{"compound": "YCo2Ge2", "space_group": "I4/mmm", "system": "As(Ge) center, 1 in 10", "method": "optB86b-vdW", "remark": "doubtful: the average over energy may be far from the value at the Fermi level itself, and can even change the other way", "mean density of states in a window of roughly ±0.4 eV centred on E_F [states/eV per atom]": 0.699}
{"compound": "In4AlAs2Sb3", "space_group": "Cm", "system": "(010) facet, 6.7 Å film", "method": "DFT (PBEsol)", "mean nearest-neighbour distance [Å]": 2.630, "slab thickness between the outermost nuclei [Å]": 5.188, "minimum atomic pair distance r_min [Å]": 2.432}
{"compound": "Ge5S2Te3", "space_group": "Cm", "method": "DFT (PBE)", "conduction-band effective mass [m₀]": 0.17}
{"compound": "HfZrGeSiO8", "space_group": "Pm", "method": "SevenNet-l3i5+D3(BJ) (machine-learned potential)", "formation energy from the elements [eV atom⁻¹]": -2.74}
{"compound": "Sc2InN3", "space_group": "P-3m1", "system": "(10-10) surface, 5.6 Å film", "method": "HSE06+D3(BJ)-ATM", "calculated smallest valence-to-conduction band gap at the same k-point [eV]": 1.033}
{"compound": "MgZr2O5", "space_group": "Cmcm", "system": "(001) surface, 10.4 Å film", "method": "DFT (PBEsol)", "conduction band minimum below the vacuum level [eV]": 1.57}
{"compound": "SrH2", "system": "(111) film, about 10 Å thick", "method": "DFT (PBE)", "conduction band minimum below the vacuum level [eV]": 2.48}
{"compound": "Hf2CrN3", "space_group": "P-3m1", "system": "Zr substituting for Hf, 25% Zr", "method": "DFT-LDA", "mean density of states in a window of roughly ±0.4 eV centred on E_F [states/eV per atom]": 0.357, "spin polarization near the Fermi level [%]": -5.71, "net magnetic moment of the simulation cell (spin only) [μ_B]": 3.718, "highest spin magnetic moment among all atomic sites [μ_B]": 1.897}
{"compound": "Si2CGe", "space_group": "Pmn21", "system": "(100) facet, 5.2 Å film", "method": "DFT (PBE)", "mean density of states in a window of roughly ±0.2 eV centred on E_F [states/eV per atom]": 0.452}
{"compound": "Zr2NbC2N", "space_group": "P-3m1", "method": "DFT (PBE)", "remark": "doubtful: it includes the strain energy of another functional's geometry", "formation energy from the elements [eV atom⁻¹]": -1.14}
{"compound": "bismuth oxyselenide", "space_group": "I4/mmm", "system": "(101) facet, 7.4 Å film", "method": "r2SCAN+D4", "calculated smallest valence-to-conduction band gap at the same k-point [eV]": 2.206}
{"compound": "zinc blende SiGe", "system": "(110) facet, 9.8 Å film, hydrogen-capped", "method": "revTPSS", "remark": "doubtful: it includes the strain energy of another functional's geometry", "surface energy referenced to the bulk and molecular H2 [J/m^2]": 0.217}